Calculated properties

We ran CCSD(T)//ωB97X-D3(BJ) on the insertion reaction Si(CH$_{3}$)$_{4}$ + SiCl$_{2}$ → CH$_{3}$Si(CH$_{3}$)$_{2}$SiCl$_{2}$CH$_{3}$ in the gas phase (remark: the same calculation in ωB97M-V missed its lab check on activation energies) and found that its activation enthalpy at 298 K (from separated reactants, singlet path) is 110.2 kJ/mol.
We ran r2SCAN-D4//ωB97X-D3(BJ) on the gas-phase protolysis Ga(C2H5)3 + PH3 → Ga(C2H5)2(PH2) + C2H6 (remark: the same calculation in ωB97M-V missed its lab check on activation energies) and found that its activation enthalpy at 298 K (from separated reactants, singlet path) is 70.0 kJ/mol.
When the protolysis reaction ReF₆(g) + (CH₃)₂NNH₂(g) → Re(CH₃N(CH₃)NH)F₅(g) + HF(g) is calculated with ωB97M-V//ωB97X-D3(BJ) (remark: this method missed its lab check on activation energies; strong spin-orbit coupling is left out), the activation enthalpy at 298 K (from separated reactants, doublet path) is -24.4 kJ/mol.
When the gas-phase protolysis BClI2 + HI → BI3 + HCl is calculated with CCSD(T)//ωB97X-D3(BJ) (remark: the same calculation in ωB97M-V missed its lab check on activation energies; its basis overbinds saddles with such heavy atoms, so the barrier is probably too low), the activation enthalpy at 298 K (from separated reactants, singlet path) is 96.2 kJ/mol.
When the reaction of SiF(OCH$_{3}$)$_{3}$ with CH$_{3}$OH to form Si(OCH$_{3}$)$_{4}$ and HF in the gas phase is calculated with PBE0-D3(BJ)//ωB97X-D3(BJ) (remark: the same calculation in ωB97M-V missed its lab check on activation energies), the activation enthalpy at 298 K (from separated reactants, singlet path) is 86.8 kJ/mol.
We ran r2SCAN-D4//ωB97X-D3(BJ) on the vapor-phase conversion of TaI$_{5}$ to Ta((CH$_{3}$)$_{3}$CNH)I4 by protonolysis with (CH$_{3}$)$_{3}$CNH$_{2}$ (byproduct HI) (remark: the same calculation in ωB97M-V missed its lab check on activation energies) and found that its activation enthalpy at 298 K (from separated reactants, singlet path) is 37.3 kJ/mol.
When the homogeneous gas reaction in which TaBr$_{5}$ and SiH(CH$_{3}$)$_{3}$ swap ligands to yield TaHBr$_{4}$ and SiBr(CH$_{3}$)$_{3}$ is calculated with r2SCAN-D4//ωB97X-D3(BJ) (remark: not checked against measurements), the activation enthalpy at 298 K (from separated reactants, singlet path) is 47.2 kJ/mol.
When the gas-phase protolysis NiCp(NO) + HCOOH → Ni(HCOO)(NO) + CpH is calculated with ωB97M-V//ωB97X-D3(BJ) (remark: this method missed its lab check on activation energies; spin-contaminated; part of the path wasn't followed, so the barrier may be higher), the activation enthalpy at 298 K (from separated reactants, singlet path) is 70.8 kJ/mol.